1. a-InGaZnO4 at a low density of 5.53 g/cm³, O atom (of a hydroxyl; neighbours In at 2.06 Å (which has 5 O), In at 2.10 Å (6 O); H at 0.988 Å; 0.99 Å from the defect) at interstitial H (charge +1; as a hydroxyl; nearest metals In at 2.6 Å, In at 2.6 Å, Ga at 2.8 Å, Zn at 3.1 Å and In at 3.1 Å): HSE06 ΔSCF on r²SCAN geometries (remark: a learned potential made the glass; includes a lasting rearrangement of the glass; without the cell's charged background, about 0.2 eV higher per unit of positive charge) O 1s BE shift vs. mean O BE of the defect-free film 1.21 eV
2. hydroxylated α-cristobalite SiO2(101) (single silanols, 4.9 OH/nm²), O atom (in C6H19GaHfN3O2; bonded to H and Ga; accepting an H bond from O) of the adsorbed product of the step Ga-O-H* + Hf(NMe2)4 → Ga-O-Hf(NMe2)3* + HNMe2 (earlier: GaMe3 binds at O-H and loses Me as CH4, then H2O replaces the grafted group's Me with OH, releasing CH4 (twice)), coverage 0.61 per nm²: PBEsol ΔSCF on r²SCAN+rVV10 geometries (remark: not checked against measurements; the product may have lower forms) shift in O 1s core ionisation energy relative to oxygen attached to 2 H in H2O gas -1.93 eV
3. m-HfO2, Cu in an interstitial position, charge -1, atom: O with 1 Cu at 1.95 Å and 3 Hf at 2.14 to 2.18 Å, 2.0 Å from the defect: r²SCAN ΔSCF (remark: such values missed their lab check) O 1s core-level shift relative to the same site in the perfect crystal 0.20 eV, O 1s XPS chemical shift vs. the mean of all oxygen sites in the defect-free crystal -0.05 eV, O 1s BE shift due to initial-state effects, relative to the same lattice site in the pristine bulk 0.43 eV, ΔEB(O 1s) due to final-state effects (vs. the same site in the pristine host) -0.23 eV